Computed values

| crystal | symmetry | case | method | remark | result |
|---|---|---|---|---|---|
| tetragonal MgCu2WN4 | I-42m, No. 121 | +1.5% uniaxial strain along [100] | v2-sregTM | - | density of states within about 0.2 eV of the Fermi level 0.675 states/eV per atom |
| SiCl3 | R-3 | +2.25% shear strain between [1-100] and [11-20] | HSE06+D3 | doubtful | electron effective mass 1.61 electron masses |
| rhombohedral PbZnTe2 | R-3m, No. 166 | at 1 GPa | r2SCAN meta-GGA | - | change in volume -1.877 % |
| tetragonal V3Cr2Al | P4/mmm, No. 123 | - | DFT (PBEsol) | - | volume 13 Å³ per atom |
| Pt2Ni3CuAl6 | Amm2 | - | PET-OMat-S (machine-learned potential) | - | volume 13 Å³ per atom |
| hexagonal Fe6BSi2 | P-62m, No. 189 | -1.5% biaxial strain in the (0001) plane | PET-OMat-S (machine-learned potential) | - | energy relative to the unstrained cell 4.552 meV/atom; mean in-plane stress, positive in tension -4.336 GPa |
| Sr2RuMnO6 | I4/m | - | r2SCAN meta-GGA | not the ground state; doubtful: the run may have ended in a false, metastable or unconverged electronic or spin state | volume 12 Å³ per atom |
| Ca2CdPSb | Cmc21 | +1% uniaxial strain along [100] | r2SCAN meta-GGA | - | hole mass (harmonic mean over directions) 0.538 m_e; energy relative to the unstrained cell 0.673 meV/atom; uniaxial stress, positive in tension 0.846 GPa |